Task: estimate the B3LYP-D4/C-PCM result for the first transition state for NH3-assisted hydrolysis of the Si–O bond in Si(OSiH3)2F-OSiH3 (SiO2 cluster model) in aqueous solution (3 further explicit waters, etchant at 1 mol/L, associative path; at this point: Si-O forms and H transfer).
Answer: Si–O_LG distance (LG: leaving group) 1.635 Å, absolute value of the imaginary frequency 138 cm-1, forming Si–O bond distance 2.387 Å and ∠(forming bond, bond to LG) 82 degrees

Q: What does r²SCAN give for an O atom (neighbours Ga at 1.81 Å (which has 4 O), Zn at 1.95 Å (4 O), In at 2.19 Å (6 O); H at 2.20 Å; 2.2 Å from the defect) at interstitial H (charge 0; as H on metal; nearest metals Zn at 1.7 Å, Ga at 2.1 Å, Zn at 2.8 Å, Ga at 3.2 Å and In at 3.4 Å) in melt-quenched amorphous InGaZnO4 (quench rate 3 K/ps) (remark: a learned potential made the glass; this form is never the stable one in HSE06)?
A: The local s spin magnetization inside the PAW sphere is 0.004 electrons and the p component of the local spin magnetization in the PAW sphere is 0.089 electrons.

Task: estimate the DD-RSH-CAM result for interstitial Fe in GeSi3 (space group P-4m2) (an ordered alloy) (remark: a lower state may be missing; a charge may not be stable; this method missed its lab check on levels).
Answer: photoluminescence linewidth at room temperature for recombination of a conduction-band electron with the defect in charge state +2 0.16 eV

Q: What does r2SCAN+rVV10 on r2SCAN geometries give for a single interstitial Zn atom in a-Ta2O5 (q = +2, EF = Eg/2 above the VBM, average of the lowest-energy sites of all cells) (remark: not checked against measurements; a learned potential made the glass)?
A: The solution energy relative to bulk Zn is -1.91 eV and the incorporation energy relative to an isolated Zn atom is -3.60 eV.

Q: What does LC-ωPBE-D3(BJ)/SMD//B3LYP-D4 give for H2O2-mediated Y–O bond scission in the Y2O3 model cluster Y(OH)2(H2O)-OY(OH)2(H2O) in water without cleavage of the etchant's O–O bond (microsolvated by 3 extra waters, 1 mol/L etchant, metal binds the entering ligand first) (remark: this method missed its lab check; the metal has fewer neighbors than in many solids, so may react far more easily than its film; the metal may hold too few waters; ωB97M-V's barriers on metals are below measured ones; forms with a further bridge, which can be much lower, were left out)?
A: The overall free-energy barrier ΔG‡ (25 °C, largest climb from the reactants or any earlier minimum) is 49.6 kJ/mol and the log10 of the Eyring rate constant per bond (s⁻¹) at 25 °C and 1 M etchant is 4.1.

Task: estimate the PBEsol result for the band of the rock of SiH2 bonded to C and Ge (mixed with the rock of CH3 bonded to Si; one mode per cell) at the reacting site after the step SiH3CH3(g) → SiH2CH3* + H* (at neighbouring atoms of two dimers in one row (bare Si and bare Ge)) on clean, 2×1-reconstructed (001) face of silicon (2.4 nm² surface cell) (remark: the product may have lower forms).
Answer: harm. freq. 420 cm-1

Task: estimate the DD-r2SCAN result for V(Si)–C(Si) in zinc blende Si0.5Ge0.5 (ordered alloy, total magnetic moment 1 μB for q = +1 and 0 μB for q = 0) (remark: the same atoms are lower as another defect; the spin is unsure; may be a broken-symmetry spin state).
Answer: (+1/0) thermodynamic transition level above the valence band edge 0.07 eV and (+1/0) thermodynamic transition level below the conduction band edge 1.03 eV

Task: estimate the PBE0-D3(BJ) result for gaseous Co(dmp)2 (dmp: 3-dimethylaminopropyl) (remark: a ground state's spin is unsure).
Answer: permanent electric dipole moment 0.10 D, HOMO energy level -4.67 eV, calculated ΔE_HOMO-LUMO 4.45 eV, ZPE 884.2 kJ/mol, S⦵(298 K) 506 J/(mol K) and strongest infrared absorption peak, harmonic wavenumber 3013 cm-1